Computed values

CsH (space group P6₃/mmc, hexagonal), (101̄0) surface plane, 14.9 Å slab | PBEsol | E_surf: 0.18 J/m^2
CoSc₂Si₂ (space group P4/mbm, tetragonal), (100) surface plane, 12.2 Å slab | r2SCAN-L (remark: doubtful: it includes the strain energy of another functional's geometry) | E_surf: 1.77 J/m^2
Ti₅NbC₆ (space group C2/m, monoclinic), (010) surface plane, 13.8 Å slab | PBEsol | E_surf: 3.86 J/m^2
IrB (space group Pnma), (010) surface, 7.6 Å film | LDA (remark: doubtful: it includes the strain energy of another functional's geometry) | E_surf: 2.76 J/m^2
InBr₂ (space group Pnna, orthorhombic), (001) surface plane, 5.2 Å slab | PET-MAD-S 1.6 (machine-learned potential) | E_surf: 0.06 J/m^2
InGa3N2As2 (space group Cm), (010) surface, 3.6 Å film | LDA (remark: doubtful: it includes the strain energy of another functional's geometry) | E_surf: 0.12 J/m^2
Y₆P₅As (space group C2/m, monoclinic), (010) surface plane, 17.9 Å slab | HSEsol (remark: doubtful: it includes the strain energy of another functional's geometry) | E_surf: 1.71 J/m^2
Sn₆GaIn₈ (space group R3̄, rhombohedral), (101̄1) surface plane, 13.6 Å slab | PBEsol | E_surf: 0.42 J/m^2
Y₅SiSe₄ (space group I4/m, tetragonal), (100) surface plane, 13.6 Å slab | PBEsol | E_surf: 1.03 J/m^2
KHBr₂ (space group P6₃/mmc, hexagonal), (112̄0) surface plane, 10.2 Å slab | MACE-MPA-0+D3(BJ) (machine-learned potential) | E_surf: 0.19 J/m^2
BaSiTe3 (space group P-1), (100) surface, 11.3 Å film | MACE-MPA-0+D3(BJ) (machine-learned potential) | E_surf: 0.27 J/m^2
In₄Ag₂PdLa (space group R3̄m, rhombohedral), (101̄0) surface plane, 5.4 Å slab | PBEsol | E_surf: 0.82 J/m^2